| formula | symmetry | system | method | remark | defect formation energy [eV] |
|---|---|---|---|---|---|
| Cu2InAlO4 | C2/m | neutral H interstitial, under -0.5% of biaxial strain in the (001) plane (on the ordered crystal's own axes), 32-atom cell, from the pure elements | DFT (r2SCAN) | doubtful: it includes the strain energy of another functional's geometry | 0.8 |
| ZnO | P42/mnm | neutral O vacancy, 32-atom cell, Zn-rich | DFT-PBE | - | 0.9 |
| cubic ordered AlAs0.75P0.25 | P-43m, cubic | neutral interstitial arsenic (As_i), 64-atom simulation cell, with respect to the elemental phases | DFT-PBEsol | - | 3.2 |
| rhombohedral MgZnSn2O6 | R3, rhombohedral | neutral oxygen monovacancy (V_O) (site 1 of 2), 40-atom simulation cell, with respect to the elemental phases | DFT (r2SCAN) | - | 4.3 |
| monoclinic CuCrO2 | C2/m, monoclinic | neutral copper monovacancy (V_Cu), 32-atom simulation cell, with respect to the elemental phases | vdW-DF-cx | doubtful: it includes the strain energy of another functional's geometry | 0.7 |
| rhombohedral ordered Sn0.5Ge0.25Si0.25 | R3m, rhombohedral | neutral antisite tin on the germanium sublattice (Sn_Ge), 28-atom simulation cell, with respect to the elemental phases | MACE-MPA-0 (machine-learned potential) | - | 0.2 |
| WMoS4 | R3m | neutral S-on-W antisite, 24-atom cell, from the pure elements | PBE+D3(BJ) | - | 6.3 |
| Cu3VSe4 | P-43m | neutral Se interstitial, 32-atom cell, from the pure elements | DFT-PBE | doubtful: it includes the strain energy of another functional's geometry | 2.4 |
| MoNbN2 | P-6m2 | neutral Mo vacancy, 36-atom cell, from the pure elements | PET-OMat-S (machine-learned potential) | - | -1.1 |
| trigonal ordered Ga0.5Al0.5Sb | P3m1, trigonal | neutral antisite aluminum on the gallium sublattice (Al_Ga), 36-atom simulation cell, with respect to the elemental phases | DFT (r2SCAN) | - | -0.1 |
| delafossite LaCuO2 | R-3m, rhombohedral | neutral oxygen monovacancy (V_O), 32-atom simulation cell, with respect to the elemental phases | SevenNet-0 (machine-learned potential) | - | 4.8 |
| rhombohedral Sc2GaAlO6 | R3, rhombohedral | neutral scandium monovacancy (V_Sc) (site 1 of 2), 40-atom simulation cell, with respect to the elemental phases | DFT-PBEsol | - | 12.9 |
| rhombohedral SnBiSbTe4 | R3m, rhombohedral | neutral tellurium monovacancy (V_Te) (next to 3 Bi and 3 Sn), 28-atom simulation cell, with respect to the elemental phases | rev-vdW-DF2 | - | 1.9 |
| cubic SrSi2 | - | neutral boron interstitial (B_i), 24-atom cell, Sr-rich growth conditions | PET-OMAD-S (machine-learned potential) | - | 2.1 |
| Cu6GaSn | P-6m2 | neutral Ga-on-Cu antisite (site 1 of 2), 24-atom cell, from the pure elements | DFT-PBEsol | doubtful | 0.1 |
| monoclinic Al3As2Sb | Cm, monoclinic | neutral antisite antimony on the aluminum sublattice (Sb_Al) (next to 3 As and 1 Sb), 30-atom simulation cell, with respect to the elemental phases | DFT-PBEsol | doubtful: it includes the strain energy of another functional's geometry | 1.9 |
| rhombohedral Ni3In2S2 | R-3m, rhombohedral | neutral nitrogen interstitial (N_i), 28-atom simulation cell, with respect to the elemental phases | DFT-PBEsol | doubtful: it includes the strain energy of another functional's geometry | 2.2 |
| Ta2O5 | Cm | neutral O vacancy (site 8 of 11), 42-atom cell, O-rich | DFT (LDA) | - | 5.6 |
| hexagonal ordered W0.25Mo0.75Te2 | P-6m2, hexagonal | neutral tellurium monovacancy (V_Te) (site 2 of 4), 36-atom simulation cell, with respect to the elemental phases | DFT (LDA) | doubtful: it includes the strain energy of another functional's geometry | 2.7 |
| cubic Ge3N4 | I-43d, cubic | neutral interstitial germanium (Ge_i), 28-atom cell, N-rich growth conditions | PBE+D3 | doubtful: it includes the strain energy of another functional's geometry | 7.3 |
| Ge2SSe3 | - | neutral Se vacancy (site 1 of 3) in a sheet, 36-atom cell, from the pure elements | PBE+D3(BJ) | - | 0.2 |
| TlBiSe2 | R-3m | neutral Bi-on-Tl antisite, 28-atom cell, from the pure elements | DFT-PBE | - | 1.4 |
| Ru2IrCuAl4 | Pmmm | neutral Ir vacancy, 32-atom cell, from the pure elements | MACE-MPA-0 (machine-learned potential) | - | 1.8 |
| tetragonal NiCo2S4 | I4_1/amd, tetragonal | neutral antisite cobalt on the nickel sublattice (Co_Ni), 28-atom simulation cell, with respect to the elemental phases | MS2 | doubtful: it includes the strain energy of another functional's geometry | 0.3 |